Computed values

Formula & Symmetry & Functional & Remark & Mixing enthalpy with respect to I-4m2 CaCoAuGe2 and I-4m2 CaCoAgGe2 [meV per atom] & Polycrystalline Poisson's ratio ν (Hill average) & Polycrystalline longitudinal sound velocity [km/s] & Transverse wave speed cT in a polycrystalline solid [km/s] & θD from elastic constants [K] \\
\hline
Ca2Co2AgAuGe4 & C222 & GGA-PBEsol & not the ground state & -0.772 & 0.311 & 4.427 & 2.316 & 295.3 \\